{"formula": "iridium (111) on top of lanthanum oxybromide (001)", "xc": "r2SCAN+rVV10 with HSE06 band edges", "n-type barrier height [eV]": 2.29}
{"formula": "ZrSi₂(010) contact on Si(001)", "xc": "DFT-r2SCAN", "remark": "an idealized interface; this method failed its lab check", "Schottky barrier height for electrons [eV]": 0.24, "hole Schottky barrier height [eV]": 0.54}
{"formula": "scandium monosilicide contact on silicon (111), with Ba segregation", "xc": "DFT-r2SCAN", "interfacial energy [J/m^2]": 0.79}
{"formula": "orthorhombic Sr₃As₄ (010) on an orthorhombic molybdenum trioxide (100) substrate", "xc": "r2SCAN+rVV10 with HSE06 band edges", "valence-band edge of Sr₃As₄ above that of MoO₃ [eV]": 2.70, "conduction-band edge of Sr₃As₄ above that of MoO₃ [eV]": 0.62}
{"formula": "dirhodium phosphide contact on silicon (100)", "xc": "DFT-r2SCAN", "interfacial energy [J/m^2]": 0.10}
{"formula": "orthorhombic Nb₅B₆ (010)/fluorite calcium fluoride (111) interface", "xc": "r2SCAN+rVV10", "minimum interfacial distance [Å]": 2.27, "interfacial dipole shift [eV]": 1.83}
{"formula": "tetragonal yttrium disilicide (001) on rhombohedral molybdenum disulfide (0001)", "xc": "r2SCAN+rVV10 with HSE06 band edges", "remark": "this method failed a lab check: a barrier's change between two metals on one substrate", "n-type barrier height [eV]": 0.35, "p-type barrier height [eV]": 1.06}
{"formula": "nickel (100)/1L gallium(II) sulfide contact", "xc": "r2SCAN+rVV10", "work of separation without relaxation [J/m^2]": 1.255, "interlayer distance [Å]": 1.978, "work function Φ of the contact [eV]": 5.028, "sheet-induced vacuum level shift [eV]": -0.633}
{"formula": "tetragonal copper indium sulfide (110) on a cubic germanium (110) substrate", "xc": "r2SCAN+rVV10 with dielectric-dependent hybrid r2SCAN band edges", "remark": "not checked against measurements", "valence-band edge of CuInS₂ above that of Ge [eV]": -0.89, "conduction-band edge of CuInS₂ above that of Ge [eV]": -0.34}
{"formula": "4H-SiC channel with a neodymium scandate dielectric", "xc": "DFT-r2SCAN", "remark": "a learned potential made the glass", "gate dielectric density [g/cm^3]": 5.392, "relative permittivity of the insulating film at optical frequencies": 4.164}
{"formula": "Sb(0001) on BN(0001) (layered boron nitride structure)", "xc": "r2SCAN+rVV10 with HSE06 band edges", "n-type barrier height [eV]": 3.39}
{"formula": "orthorhombic titanium monosilicide (001)/trigonal zirconium diselenide (0001) interface", "xc": "r2SCAN+rVV10", "minimum interfacial distance [Å]": 2.45, "interfacial dipole shift [eV]": -1.24}